Calculated properties

Crystal & Case & Functional & Remark & Result \\
\hline
AlH$_{2}$(CH$_{3}$)* → AlH(CH$_{3}$)* + H* on Al/Ru-terminated RuAl(110) & - & harmonic transition-state theory on rev-vdW-DF2 & this method missed its lab check on barriers; a bond is so stretched that an adsorbate may be little more than its pieces & log₁₀ of the forward rate constant k$_{f}$ (s⁻¹) at 200 °C 12.4; log₁₀ of the forward rate constant k$_{f}$ (s⁻¹) at 300 °C 12.5; log₁₀ of the forward rate constant k$_{f}$ (s⁻¹) at 400 °C 12.5 \\
m-zirconia & nearest-neighbor C$_{O}$–Ga$_{Zr}$ pair, charge +3, at a 3-fold site of O, C1 symmetry, local vibrational mode: the 3rd highest of 3, mainly a stretch of Ga-C & HSE06 at r²SCAN's lattice & its lab check passed, but had no case like this; may lie within the host's longitudinal optical band & vibrational frequency in the harmonic approximation 838 cm⁻¹ \\